Simulation summary

compound	symmetry	system	method	remark	result
CdPb2SSe2	Imm2, No. 44	(010) slab, 8.9 Å film	DFT-r2SCAN	-	mean nearest-neighbor separation 2.831 Å; film thickness (nucleus to nucleus) 6.175 Å; minimum atomic pair distance r_min 2.730 Å
TaW	P4/nmm	Nb substituting for Ta, 1 in 16	DFT-r2SCAN	-	DOS within ~0.4 eV of E_F 0.707 states/eV per atom
BiBa5As2	I4/mcm, No. 140	neutral Bi-site vacancy, 32-atom cell	DFT-r2SCAN	doubtful: the average over energy may be far from the value at the Fermi level itself, and can even change the other way	DOS within ~0.4 eV of E_F 0.546 states/eV per atom
TiGe	Cmcm	(001) surface, 5.5 Å film	MACE-MPA-0 (machine-learned potential)	-	surface energy γ 1.54 J/m^2
TiS2	P63mc	sheet, 3 layers	rVV10	-	cleavage energy 0.42 J/m^2
Pt6Cu5Sb	-	(001) film, about 12 Å thick (on the ordered crystal's own axes)	SOGGA	-	theoretical energy band gap 0.00 eV
AsSe2	C2, No. 5	freestanding sheet, 1 layer	rVV10	-	ionization energy 5.34 eV
Ru5NbTa2Ti2	P4/mmm, No. 123	(110) slab, 8.6 Å film	DFT-HSE06	doubtful: it includes the strain energy of another functional's geometry	surface energy γ 2.67 J/m^2
Al2Ga6N5P3	Cm, No. 8	Sn-on-P substitution (site 3 of 3), 1 in 6	vdW-DF-cx	-	DOS within ~0.4 eV of E_F 0.080 states/eV per atom
TiRhPdGa	I-4m2	In substituting for Ga, 1 in 8	PET-MAD-S 1.6 (machine-learned potential)	-	energy of substitution 0.57 eV
H3OBr	-	neutral H-site vacancy in a sheet, 35-atom cell	MS-B86bl	doubtful	ionization energy 7.24 eV
Pt7ZnSc4	Imm2, No. 44	middle pair	DFT-PBEsol	doubtful	E_int of the pair (< 0 for attraction) 0.505 eV
AgNCO	R-3, No. 148	P-on-N substitution, 1 in 6	DFT-HSE06	-	theoretical widest gap in the density of states around E_F 2.035 eV; theoretical electronic gap between occupied and empty levels 2.035 eV
AgLuTe2	P-42_1m, No. 113	(100) slab, 13.7 Å film	DFT-HSE06	-	electron affinity 4.33 eV
ordered Cs0.5Rb0.5VN2	F-43m, No. 216	-	rMS-RPBEl	-	mean atomic volume 18.4 Å^3/atom
Al2ZnSeTe3	P1, No. 1	-	MACE-MPA-0 (machine-learned potential)	-	formation energy per atom -0.58 eV/atom